Sc₂Co₂RuIr intermetallic in C2/m was studied in r²SCAN (remark: doubtful: the reference from which the result counts may be unsound), where its energy of mixing ΔE_mix (reference states: Sc₂Ru₃Ir and Sc₂Co₃Ir, both in space group R-3m) equals -89.23 meV/atom. Within revTPSS, Sc2CoRu2Ir in C2/m (remark: doubtful: it includes the strain energy of another functional's geometry) is found to have an energy of mixing ΔE_mix (reference states: Sc₂Ru₃Ir and Sc₂Co₃Ir, both in space group R-3m) of -4.589 meV/atom.